DFT results

amorphous HfO2 with 6.7 OH per nm², surface O atom (bonded to Hf, and to Si of the adsorbate; accepting an H bond from O; 1.2 Å below the adsorbate-free surface's top heavy atom) beside intact adsorbed SiCl2, coverage 0.84 per nm²; r²SCAN ΔSCF on r²SCAN+rVV10 geometries (remark: its lab check passed, but had no case like this; one small patch, and a learned potential made the glass; a bond of the surface opens); BE(O 1s) relative to E_vac of the surface prior to adsorption (single-line experimental calibration): 534.90 eV; ΔBE(O 1s) vs. the substrate peak: 0.55 eV; initial-state contribution to the substrate-referenced oxygen 1s binding-energy shift: 0.12 eV; core-hole screening contribution to the O 1s BE shift relative to the substrate signal: 0.43 eV
CH₃CH(CH₃)OH* dissociation to CH₃CH(CH₂)OH* + H* on CH₂CHCH₂/Ir(111) with 2.9 CH₂CHCH₂ species/nm², surface cell area 1.03 nm²; RPBE//rev-vdW-DF2 (remark: the layer rearranges into a higher form than its reference, and a lower one may exist; the reactant is unbound in this method, so this means little); forward activation barrier from the adsorbed reactant: 1.14 eV
V_Ga near the SiO₂/Al₀.₂₅Ga₀.₇₅N interface on the polar faces of Al₀.₂₅Ga₀.₇₅N, 1.2-Å depth in Al₀.₂₅Ga₀.₇₅N relative to interface 2, (000-1) (N-polar) Al₀.₂₅Ga₀.₇₅N face adjoining SiO₂, bonded to 4 N atoms; HSE06 (remark: one site in one model); net magnetic moment (spin only) in charge state 0: 1 μ_B; shortest N-N distance across the vacancy in charge state 0: 1.16 Å; maximum Hirshfeld spin moment on a single atom (N), charge state 0: 0.53 μ_B
Al(C₂H₅)₃ on Al/Ni-terminated NiAl(110) with preadsorbed acac (1.2 nm⁻²), 1.64 nm² cell, acac: acetylacetonate; optB88-vdW//rev-vdW-DF2 (remark: the same calculation in rev-vdW-DF2 missed its lab check on clean surfaces; the clean surface's cell may differ in width); change in adsorbate binding energy from the clean surface (positive = weakened, negative = strengthened): -0.16 eV
H_i in a-In-Sn-Zn-O (In:Sn:Zn = 1:1:1), H attached to both Zn (1.72 Å) and In (1.87 Å), 2.41 Å from the closest O, charge state q = -1; r²SCAN (remark: a learned potential made the glass; this method's wavenumbers just missed their lab check); largest harmonic wavenumber of the hydrogen vibrations: 1467 cm^-1; net charge on H by Bader partitioning: -0.44 e
amorphous indium zinc oxide with an atomic In:Zn ratio of 1:1, In atom (bonded to 6 O; 3.33 Å from the defect) at an O vacancy holding one H (charge +1; as H on metal; the missing O was bonded to 2 In and 2 Zn; nearest metals Zn at 1.9 Å, In at 2.1 Å, In at 2.2 Å, Zn at 2.3 Å and Zn at 3.0 Å); r²SCAN (remark: such values missed their lab check, which had only other elements; a learned potential made the glass); C_Q(¹¹⁵In): 241 MHz; EFG tensor asymmetry: 0.24
polar orthorhombic Pca21 phase of HfO₂ in which lanthanum replaces 12.5% of the cations, filling consecutive cation planes normal to c one at a time, and 3.12% of the oxygen atoms are removed for charge balance, zero stress, Hf₂₈La₄O₆₂ supercell, homogeneous polarization switching via the tetragonal phase; r²SCAN+rVV10 (remark: the polar phase is strongly distorted; the tetragonal structure is no minimum here, so the path may pass by others); volume per cation site (TS): 34.90 Å3; calculated energy gap (at the transition state): 3.6 eV
amorphous SiOₓ with x = 1.75 (modelled as Si40O70), reaction Si-O + H2 → Si-H + H-O of one molecule with one Si-O bond, at one 1.63 Å bond picked as typical, with the attacked Si bonded to 3 O and 1 Si, and the leaving O to 2 Si at an angle of 144° to the bond, in the product; r²SCAN+rVV10 (remark: the glass is a bond-switching model); q_Bader(attacked Si): 2.52 e; Bader charge on the leaving O atom: -1.45 e; Bader charge of the molecule's attacking hydrogen: -0.66 e; QTAIM charge of the transferred H atom: 0.65 e
alpha-Al2O3 (space group R-3c), C on O's site next to F on O's site, charge -3, atom: F with 2 Al at 1.78 to 1.89 Å and 2 O at 2.26 to 2.28 Å, part of the defect; PBEsol ΔSCF on r²SCAN geometries (remark: such values missed their lab check, which had only other elements); F 1s BE shift referenced to the fluorine-on-oxygen defect with charge +1: -4.11 eV
an Al vacancy near the interface of pseudomorphic Al0.5Ga0.5N on GaN(0001), 1.6 Å into the Al0.5Ga0.5N from interface 1, the Ga face, (0001), of GaN against Al0.5Ga0.5N, at a site bonded to 4 N, Fermi level at the VBM of GaN, against fcc Al; r²SCAN (remark: one site in one model; the defect moves or rebonds away from this site; includes a wider rearrangement of the stack; not checked against measurements); formation energy of the +2 charge state: 9.36 eV
(01-12) InF₃ surface, top In atom (originally bonded to 6 F) carrying 1 NMe3, 1.17 nm² surface cell; r²SCAN+rVV10 (remark: a state may be metastable); QTAIM charge of the In atom: 2.15 e; total ligand charge from Bader analysis: 0.22 e; outward atomic displacement of In: 0.23 Å; shortest surface bond of the In atom: 2.04 Å; remaining back-bond count of the In atom to the surface: 5
amorphous In-Ga-Zn-O (In:Ga:Zn = 3:2:1), O atom (bonded to 3 In; to 4 In without the defect; 2.34 Å from the defect) at an O vacancy holding one H (charge -1; as H on metal; the missing O was bonded to 2 In, 1 Ga and 1 Zn; nearest metals Zn at 1.8 Å, Ga at 2.0 Å, In at 2.2 Å, In at 2.6 Å and In at 3.3 Å); HSE06 on r²SCAN geometries (remark: such values missed their lab check; a learned potential made the glass; it may ionize in a larger cell; metals trap two of the electrons, and in HSE06 such forms are almost never as stable as charge +1; includes a lasting rearrangement of the glass); ¹⁷O quadrupole coupling constant (C_Q): 5.00 MHz
amorphous gallium zinc oxide with an atomic Ga:Zn ratio of 1:2, Ga atom (bonded to 4 O at 1.83 to 1.87 Å), melt-quench model no. 6, without defects; r²SCAN (remark: such values missed their lab check; a learned potential made the glass); C_Q(⁷¹Ga): 14.8 MHz; EFG tensor asymmetry: 0.05
amorphous In-Ga-Zn oxide (In:Ga:Zn = 5:1:6), O atom (bonded to 4 In; 2.67 Å from the defect) at an O vacancy holding one H (charge -1; as H on metal; the missing O was bonded to 2 In and 2 Zn; nearest metals Zn at 2.0 Å, In at 2.0 Å, Zn at 2.2 Å, In at 2.4 Å and Zn at 3.1 Å); LAK on r²SCAN geometries (remark: such values missed their lab check; a learned potential made the glass; it may ionize in a larger cell; metals trap two of the electrons, and in HSE06 such forms are almost never as stable as charge +1); ¹⁷O quadrupole coupling constant (C_Q): -1.93 MHz
an extra Ag atom in amorphous AlN, charge -1, Fermi level at mid-gap, mean over cells' lowest sites; r²SCAN+rVV10 on r²SCAN geometries (remark: not checked against measurements; a learned potential made the glass); insertion energy relative to bulk Ag: 2.73 eV; solution energy relative to a free Ag atom: -0.44 eV
splitting of Si(CH₂SiH₃)(OH)₂-NHSiH₃ (model cluster for SiCN) at its Si–N bond by the OH⁻ anion together with the N(CH₃)₄⁺ cation in aqueous medium, explicit solvation by 3 extra waters, 1 molar etchant in preassociated form, associative channel, distinct from the lowest channel identified; ωB97M-V/SMD//B3LYP-D4 (remark: this method missed its lab check; ωB97M-V's Si-N barriers are far below those from measured etch rates); maximum Gibbs energy rise from the reactants or any minimum to a later transition state at 25 °C: 71.0 kJ/mol
Cr on Mo's site beside an adatom of H in free-standing monolayer 2H-MoTe2; r²SCAN+rVV10; preferred charge state when the Fermi level lies at the middle of the band gap: 0.00 e
zinc-blende ZnS (space group F-43m), Cu on Zn's site, net spin 1 μB at charge 0 and 0 μB at charge -1; HISS (remark: this method missed its lab check); acceptor ionization energy (-/0): 1.22 eV; acceptor level (-/0) below E_c: 2.70 eV; vs lab value: ZnS (zinc blende, F-43m): defect level above the valence band 1.2 eV (for Cu, acceptor)
substrate-free film of 7 cation layers cut parallel to (0001) from a wurtzite-type ZnO crystal (P63mc), 2×2 lateral cell of 36 Å², positive face decorated with OH⁻ and negative face with H⁺, 2 per face per cell; r²SCAN+rVV10 (remark: not checked against measurements); effective coordination number in cation layer 1, counted from the positively polarized surface: 4.3; effective coordination number in cation layer 2, counted from the positively polarized surface: 4.0; effective coordination number in cation layer 3, counted from the positively polarized surface: 4.0; effective coordination number in cation layer 4, counted from the positively polarized surface: 4.0; effective coordination number in cation layer 5, counted from the positively polarized surface: 4.0; effective coordination number in cation layer 6, counted from the positively polarized surface: 4.0
diamond cubic Si (space group Fd-3m), Mn_Si, neutral charge state, spin magnetic moment 3 μ_B; PBEsol (partly with r²SCAN force constants) + T-matrix (remark: not checked against measurements; leaves out scattering by the defect's spin or reorientation; rough, as its electronic state depends on the k-points; rough, as an atom is too loosely held to be harmonic); lowest phonon resonance frequency (sharp or broad resonance) in the scattering phase shifts: 0.86 THz
Mo(CH2CHCH2)4 adsorbed on Mo(110) precovered with 9.1 NH per nm², 1.75 nm² cell; rev-vdW-DF2 (remark: the layer rearranges into a higher form than its reference, and a lower one may exist; the layer has a lower arrangement that the search missed); shortest interfacial C–Mo bond, adsorbate C to surface Mo: 2.20 Å; shortest interfacial H–Mo bond, adsorbate H to surface Mo: 2.09 Å; largest Mo-C bond length inside the adsorbate: 2.60 Å; d_max(C-C) within the adsorbate: 1.54 Å
HfSiO4 (space group I41/amd), P on Si's site next to P on Si's site, charge 0, C1 symmetry; RPBE at r²SCAN's lattice (remark: the structure may be metastable in r2SCAN); ⟨d(P–O)⟩ (4 neighbors, defect P with the smaller minimum P–O distance): 1.549 Å; mean P–O distance over 3 neighbors of the defect P with the longer nearest-O distance: 1.595 Å
InGaZnO4 (space group P2/m), vacancy of In next to interstitial H, with its cations ordered, on the In site with 6 O neighbours at a mean 2.19 Å, net spin 1 μB at charge +1 and 0 μB at charge 0; r²SCAN (remark: one charge is never the lowest (negative U); the spin is unsure; this method missed its lab check); donor level (0/+) above E_v: 0.46 eV; donor ionization energy (0/+): 1.33 eV
the aqueous cleavage of the Si-C bond of Si(OH)3-CH3 (a cluster model of a low-k organosilicate) by F⁻, 4 further explicit waters, etchant at 1 mol/L, associative path; ωB97M-V/SMD//B3LYP-D4 (remark: this method missed its lab check); free energy of the pre-reaction complex with respect to the isolated reactants at 25 °C: 12.7 kJ/mol; free energy of the Si–F bond-forming transition state TS1 relative to the isolated reactants at 25 °C: 51.6 kJ/mol; Gibbs free energy of the intermediate (adduct) relative to the separated reactants at 25 °C: 38.1 kJ/mol; Gibbs free energy of TS2 (Si–C bond cleavage with H transfer) relative to the separated reactants at 25 °C: 159.3 kJ/mol; ΔG of the product complex vs. separated reactants (25 °C): -68.5 kJ/mol
YAl₃N₄ (space group Cm), Cd_Al, alloy with ordered site occupancy, 2a crystallographic site with 4 adjacent nitrogen atoms, 1.96 Å away on average; r²SCAN with HSE06 band edges (remark: a further charge may be stable; this method missed its lab check); highest thermodynamically stable charge state: 0.00 e; lower limit of the stable charge states: -1 e
adsorbed AlH(CH₃)I → adsorbed Al(CH₃)I + adsorbed H on η2-CuAl(001) with Al/Cu termination, lattice axes labelled so that b < c < a; rev-vdW-DF2 (remark: this method missed its lab check; no saddle was found on the path); energy barrier of the proposed pathway from the adsorbed reactant: 0.56 eV; apparent activation energy along the proposed path, relative to the reactant in the gas phase: -1.63 eV
Al(N(CH₃)₂)3* + RuF₅* → Al(N(CH₃)₂)3F* + RuF₄* on the Al/Ru-terminated RuAl(110) surface; r²SCAN+rVV10//rev-vdW-DF2 (remark: this method puts whole depositions too far uphill; the energy of spin polarization is rev-vdW-DF2's; the slab's lower magnetic state isn't used); surface reaction energy ΔE, each adsorbate in its own cell: -1.39 eV
polar orthorhombic (Pca21) HfO2 with Sc on 6.25% of the cation sites and compensating vacancies on 1.56% of the O sites, (001) film at +1% biaxial strain, one quasi-random Hf30Sc2O63 cell, uniform polarization reversal with the polar and spacer layers swapping roles; r²SCAN+rVV10 (remark: not checked against measurements); polarization reversal barrier: 41.2 meV per formula unit; E_reversed − E_initial (dopants fixed in place): 9.0 meV per formula unit; c-axis spontaneous polarization, half the polarization change on switching: 47.2 μC cm⁻²
TaN (space group P-6m2), Brᵢ, lowest-energy site, kick-out configuration with Br on the N site, Br coordinated by 6 N and 6 Ta, host N displaced from lattice sites, Br referenced to Br₂ gas; RPBE on rescaled r²SCAN geometries (remark: not checked against measurements; the small cell strains the interstitial, raising its energy); solution energy E_sol excluding zero-point energy: 11.56 eV; solution energy including r2SCAN zero-point energy: 11.61 eV
gaseous Mn(C14H23)2 (C14H23 has SMILES CC(C)c1cc(C(C)C)c(C(C)C)[cH-]1), from the crystal with space group P-1, Z = 1 per primitive cell; rev-vdW-DF2; smallest harmonic vibrational wavenumber ν̃_min: 23 cm^-1
bare InP(110) following chlorine adsorption, 2.7 × 10¹⁴ cm⁻² Cl added, removal of one surface atom as PCl3(g), 1.47 nm² surface cell; r²SCAN+rVV10 (remark: not checked against measurements; a rebuilt layer, which a real surface needn't reach; an upper bound); lowest removal energy found among the sites, with any ligands supplied by the surface: 4.35 eV
B and Gd co-doped wurtzite AlN (4.17% and 4.17% of cation sites, respectively), 0 GPa, one Al₄₄B₂Gd₂N₄₈ quasirandom supercell, spatially uniform +P to −P switching through P6_3/mmc; r²SCAN; c-axis spontaneous polarization, half the polarization change on switching: 134.0 μC cm⁻²